Computed values

Hf$_{2}$Co$_{12}$P$_{7}$ (P$\bar{6}$, no. 174); r²SCAN; modulus of rigidity: 120 GPa; E: 308 GPa; Poisson ratio: 0.28; crystallographic density D$_{x}$: 8.94 g cm⁻³; B: 236 GPa; universal elastic anisotropy (A$_{U}$): 0.01
YScPdZn (P4mm, no. 99); r²SCAN; modulus of rigidity: 36.5 GPa; E: 96.0 GPa; Poisson ratio: 0.32; crystallographic density D$_{x}$: 6.33 g cm⁻³; B: 87.1 GPa; universal elastic anisotropy (A$_{U}$): 0.10
La$_{2}$IrAgC (P4/mmm, no. 123); r²SCAN; modulus of rigidity: 43.8 GPa; E: 115 GPa; Poisson ratio: 0.31; crystallographic density D$_{x}$: 8.71 g cm⁻³; B: 95.5 GPa; universal elastic anisotropy (A$_{U}$): 2.8
CaTi(SO4)3 (R3c); r²SCAN; modulus of rigidity: 24.7 GPa; E: 65.5 GPa; Poisson ratio: 0.33; crystallographic density D$_{x}$: 2.52 g cm⁻³; B: 60.2 GPa; universal elastic anisotropy (A$_{U}$): 5.8